First-principles data

Crystal  Case  Method  Remark  Result
a-Si:H with C_H = 10 at.% (simulation cell: H₁₂Si₁₀₈)  one Kr atom, most stable site in a single supercell, center 2.32 Å from the nearest unperturbed host atom, shortest guest–host distance d(Kr–H) = 2.53 Å, static  r2SCAN+rVV10  a learned potential made the glass  Bader charge of Kr -0.02 e; largest displacement of an atom of the glass 0.23 Å; strain energy of the glass 0.13 eV
SnO₂ glass  one Kr atom, at one cell's bottleneck, in a ring of 5 Sn and 5 O atoms, centred 1.62 Å from the nearest atom of the undisturbed glass, closest contact Kr to O 2.47 Å, at the transition state  r2SCAN+rVV10  a learned potential made the glass; bonds of the glass change  Bader charge of Kr 0.03 e; largest displacement of an atom of the glass 1.98 Å; strain energy of the glass 3.63 eV; strain energy that stays once the gas is removed 1.06 eV
GeSe₂ glass  one Kr atom, at the saddle point of the hop through one cell's limiting aperture, centered 2.55 Å from the closest atom of the undeformed glass, nearest contact Kr–Se 3.06 Å  r2SCAN+rVV10  a learned potential made the glass  Bader charge of Kr -0.02 e; largest displacement of an atom of the glass 0.94 Å; strain energy of the glass 0.67 eV
MgSiO₃ glass  one Kr atom, most stable site in a single supercell, center 2.61 Å from the nearest unperturbed host atom, shortest guest–host distance d(Kr–Mg) = 2.64 Å, static  r2SCAN+rVV10  a learned potential made the glass; bonds of the glass change  Bader charge of Kr 0.00 e; largest displacement of an atom of the glass 0.69 Å; strain energy of the glass 0.24 eV